Σ13 [001](510) symmetrical tilt grain boundary in fcc aluminum by r²SCAN + Landauer transport (remark: this method missed its lab check) => resistance–area product (RA) 0.302 fΩ m², mean electron reflectance 30.6 %, Landauer conductance per unit cross-sectional area 1.013 ×10¹⁵ S/m²
Σ5 (310)[001] symmetric tilt grain boundary in C11b WSi2 by PBEsol with spin–orbit coupling + Landauer transport (remark: the same calculation in r2SCAN missed its lab check on pure metals' clean boundaries; sensitive to the cell, as the crystal has few channels; may not be converged) => resistance–area product (RA) 9.45 fΩ m², mean electron reflectance 55.6 %, Landauer conductance per unit cross-sectional area 0.05886 ×10¹⁵ S/m²
fcc Cu(001) / Si-terminated fluorite CoSi2(001) junction, listed from the bottom up, matched at 9:4 surface cells, strained by up to 0.5%, close-packed rows parallel by PBEsol + Landauer transport (remark: the same calculation in r2SCAN missed its lab check on sharp joins of pure metals; an idealized interface; a lower structure may exist) => resistance–area product (RA) 1.53 fΩ m², mean probability of electron backscattering into the lower Cu for incidence from that side 65.8 %, average electron reflection probability on incidence from the upper CoSi2 50.7 %, Landauer conductance per unit cross-sectional area 0.3814 ×10¹⁵ S/m²
hcp Ru(0001) / D022 Al3Nb(112) junction, listed from the bottom up, matched at 13:3 surface cells, strained by up to 2%, each crystal's close-packed rows turned from the last one's by 21° by r²SCAN + Landauer transport (remark: this method missed its lab check on sharp joins of pure metals; an idealized interface; sensitive to the cell, as the crystal has few channels) => resistance–area product (RA) 8.59 fΩ m², mean probability of electron backscattering into the lower Ru for incidence from that side 95.8 %, average electron reflection probability on incidence from the upper Al3Nb 25.2 %, Landauer conductance per unit cross-sectional area 0.07043 ×10¹⁵ S/m²
(11-23)[1-100] symmetric tilt grain boundary of hcp Zr by LAK + Landauer transport (remark: the same calculation in r2SCAN missed its lab check; a lower structure may exist) => resistance–area product (RA) 4.71 fΩ m², mean electron reflectance 70.8 %, Landauer conductance per unit cross-sectional area 0.1504 ×10¹⁵ S/m²
contact between hcp Re(0001) (bottom) and fcc Ir(111) (top), listed from the bottom up, strained by up to 0.7%, close-packed rows parallel by r²SCAN + Landauer transport (remark: this method missed its lab check; an idealized interface) => resistance–area product (RA) 0.844 fΩ m², mean probability of electron backscattering into the lower Re for incidence from that side 55.0 %, average electron reflection coefficient, incident from the top Ir 62.3 %, Landauer conductance per unit cross-sectional area 0.6944 ×10¹⁵ S/m²
MnP-type NiSi(010) / 4 atomic planes of hcp Ti(0001) / bcc W(110) junction, listed from the bottom up, matched at 3:12:13 surface cells, strained by up to 2.9%, each crystal's close-packed rows turned from the last one's by 13° then 0° by PBEsol + Landauer transport (remark: the same calculation in r2SCAN missed its lab check on sharp joins of pure metals; an idealized interface; its magnetic state is unsure) => resistance–area product (RA) 4.27 fΩ m², mean electron reflectivity (incidence from the lower NiSi) 70.7 %, average electron reflection coefficient, incident from the top W 81.0 %, Landauer conductance per unit cross-sectional area 0.1778 ×10¹⁵ S/m²
Σ3 (110)/(114)[1-10] asymmetric tilt grain boundary in fluorite NiSi2 by PBEsol + Landauer transport (remark: the same calculation in r2SCAN missed its lab check on pure metals' clean boundaries) => resistance–area product (RA) 2.72 fΩ m², mean electron reflectance 60.9 %, Landauer conductance per unit cross-sectional area 0.2236 ×10¹⁵ S/m²
bcc Mo(110)/Si/bcc Mo(110) junction with 3.6 Si atoms per nm², listed from the bottom up, close-packed rows parallel by r²SCAN + Landauer transport (remark: this method missed its lab check on sharp joins of pure metals; an idealized interface) => resistance–area product (RA) 0.558 fΩ m², mean electron reflectance 39.2 %, Landauer conductance per unit cross-sectional area 0.7033 ×10¹⁵ S/m²
Σ11 (441)/(-2-25)[1-10] asymmetric tilt grain boundary in fcc Rh by PBEsol + Landauer transport (remark: the same calculation in r2SCAN missed its lab check; a lower structure may exist; may depend on the cell's size) => resistance–area product (RA) 0.360 fΩ m², 1 − T̄ for electrons incident from the (441) grain (T̄ = mean transmission probability) 44.9 %, 1 − T̄ for electrons incident from the (-2-25) grain (T̄ = mean transmission probability) 46.0 %, Landauer conductance per unit cross-sectional area 1.261 ×10¹⁵ S/m²
the fcc Al(111) / 7 atomic planes of N-terminated rock-salt TaN(111) / fcc Al(111) junction, listed from the bottom up, matched at 16:13:16 surface cells, strained by up to 0.5%, each crystal's close-packed rows turned from the last one's by 14° then 14°, the two leads aligned by PBEsol + Landauer transport (remark: the same calculation in r2SCAN missed its lab check on sharp joins of pure metals; an idealized interface) => resistance–area product (RA) 7.09 fΩ m², mean electron reflectance 91.3 %, Landauer conductance per unit cross-sectional area 0.1288 ×10¹⁵ S/m²
asymmetric 48.9° grain boundary (1 -4 0)/(-10 -2 7) (Σ51) in CsCl-type NiAl by r²SCAN + Landauer transport (remark: this method missed its lab check on pure metals' clean boundaries; a form of nearly equal energy has another resistance) => resistance–area product (RA) 0.800 fΩ m², 1 − T̄ for electrons incident from the (1 -4 0) grain (T̄ = mean transmission probability) 43.5 %, 1 − T̄ for electrons incident from the (-10 -2 7) grain (T̄ = mean transmission probability) 46.0 %, Landauer conductance per unit cross-sectional area 0.5596 ×10¹⁵ S/m²
the Σ3 (110) twist grain boundary in bcc Nb by PBEsol + Landauer transport (remark: the same calculation in r2SCAN missed its lab check) => resistance–area product (RA) 0.463 fΩ m², mean electron reflectance 46.7 %, Landauer conductance per unit cross-sectional area 1.008 ×10¹⁵ S/m²
Os-rich anti-phase boundary on the (1 1 1) plane with translation vector 1/2[1 -1 1] in OsAl (CsCl structure) by PBEsol + Landauer transport (remark: the same calculation in r2SCAN missed its lab check on pure metals' clean boundaries) => resistance–area product (RA) 3.36 fΩ m², mean electron reflectance 82.4 %, Landauer conductance per unit cross-sectional area 0.2454 ×10¹⁵ S/m²
Σ5(210)[001] symmetric tilt GB in fcc Au by PBEsol with spin–orbit coupling + Landauer transport (remark: the same calculation in r2SCAN missed its lab check) => resistance–area product (RA) 0.316 fΩ m², mean electron reflectance 22.0 %, Landauer conductance per unit cross-sectional area 0.6969 ×10¹⁵ S/m²
the Σ13 (320)[001] symmetric tilt grain boundary in fcc Ir by PBEsol + Landauer transport (remark: the same calculation in r2SCAN missed its lab check) => resistance–area product (RA) 0.339 fΩ m², mean electron reflectance 41.1 %, Landauer conductance per unit cross-sectional area 1.212 ×10¹⁵ S/m²
(1 0 1)//(-5 -1 -2) asymmetric boundary (70°) in Os2Al3-structured Ru2Al3 by LAK + Landauer transport (remark: the same calculation in r2SCAN missed its lab check on pure metals' clean boundaries; a form of nearly equal energy has another resistance) => resistance–area product (RA) 3.08 fΩ m², 1 − T̄ for electrons incident from the (1 0 1) grain (T̄ = mean transmission probability) 59.2 %, 1 − T̄ for electrons incident from the (-5 -1 -2) grain (T̄ = mean transmission probability) 60.4 %, Landauer conductance per unit cross-sectional area 0.1941 ×10¹⁵ S/m²
Ir/TiN/Ir sandwich with fcc (111) metal and a 11-plane, N-terminated B1 TiN(111) interlayer, listed from the bottom up, matched at 16:13:16 surface cells, strained by up to 0.5%, each crystal's close-packed rows turned from the last one's by 14° then 14°, the two leads aligned by LAK + Landauer transport (remark: the same calculation in r2SCAN missed its lab check on sharp joins of pure metals; an idealized interface; a lower structure may exist) => resistance–area product (RA) 2.84 fΩ m², mean electron reflectance 84.0 %, Landauer conductance per unit cross-sectional area 0.2958 ×10¹⁵ S/m²
asymmetric 26.5° grain boundary (7 -12 4)/(-13 -6 2) (Σ19) in CsCl-type RuAl by r²SCAN + Landauer transport (remark: this method missed its lab check on pure metals' clean boundaries; a form of nearly equal energy has another resistance) => resistance–area product (RA) 1.31 fΩ m², 1 − T̄ for electrons incident from the (7 -12 4) grain (T̄ = mean transmission probability) 64.0 %, 1 − T̄ for electrons incident from the (-13 -6 2) grain (T̄ = mean transmission probability) 63.3 %, Landauer conductance per unit cross-sectional area 0.4873 ×10¹⁵ S/m²
hcp-Ru (41-51) twin GB by PBEsol + Landauer transport (remark: the same calculation in r2SCAN missed its lab check) => resistance–area product (RA) 0.759 fΩ m², mean electron reflectance 52.5 %, Landauer conductance per unit cross-sectional area 0.6918 ×10¹⁵ S/m²
L1_2 Al3Sc(111)/S/L1_2 Al3Sc(111) junction with 8.1 S atoms/nm², listed from the bottom up, close-packed rows parallel, the two leads aligned by PBEsol + Landauer transport (remark: the same calculation in r2SCAN missed its lab check on sharp joins of pure metals; an idealized interface) => resistance–area product (RA) 2.13 fΩ m², mean electron reflectance 53.6 %, Landauer conductance per unit cross-sectional area 0.2512 ×10¹⁵ S/m²
contact between hcp Ru(0001) (bottom) and fcc Ir(111) (top), listed from the bottom up, strained by up to 0.3%, close-packed rows parallel by LAK + Landauer transport (remark: the same calculation in r2SCAN missed its lab check; an idealized interface) => resistance–area product (RA) 0.320 fΩ m², mean probability of electron backscattering into the lower Ru for incidence from that side 32.9 %, average electron reflection coefficient, incident from the top Ir 39.4 %, Landauer conductance per unit cross-sectional area 1.132 ×10¹⁵ S/m²
bcc Mo(110) / one sheet of graphene / bcc W(110) junction, listed from the bottom up, matched at 8:11:8 surface cells, strained by up to 2.3%, each crystal's close-packed rows turned from the last one's by 11° then 11°, taking the sheet's zigzag rows by LAK + Landauer transport (remark: the same calculation in r2SCAN missed its lab check on sharp joins of pure metals; an idealized interface; a layer is distorted or partly rebuilt) => resistance–area product (RA) 2.45 fΩ m², mean probability of electron backscattering into the lower Mo for incidence from that side 74.7 %, average electron reflection coefficient, incident from the top W 61.2 %, Landauer conductance per unit cross-sectional area 0.2778 ×10¹⁵ S/m²
CsCl-type RhAl(110) with 8 F/nm² at its interface with another CsCl-type RhAl(110), listed from the bottom up, close-packed rows parallel by LAK + Landauer transport (remark: the same calculation in r2SCAN missed its lab check on sharp joins of pure metals; an idealized interface; a lower structure may exist) => resistance–area product (RA) 5.37 fΩ m², mean electron reflectance 68.4 %, Landauer conductance per unit cross-sectional area 0.1273 ×10¹⁵ S/m²